DFT results

Ca4La2As3O2 (I4/mmm), (101) surface, 8.9 Å film by PBEsol → surface energy 0.83 J/m2
Rb$_2$PtC$_4$N$_4$ (Imma, #74), P$_{\mathrm{N}}$ defect (2-fold site), 1 in 16 by B1WC → theoretical widest gap near the Fermi level 3.531 eV, theoretical gap between filled and empty levels 3.531 eV
Ca$_4$Ir (001) surface (I4$_1$/amd, #141), 6.1 Å film by HSE06 → density of states within about 0.4 eV of the Fermi level 0.578 states/eV per atom
Pt$_2$Si (P31m, #157), vanadium-for-Pt substitution (4-fold site), 1 in 18 by HSE06 (remark: doubtful: a reported test of magnetic order or of stability may not show what is said of it) → substitution energy 0.72 eV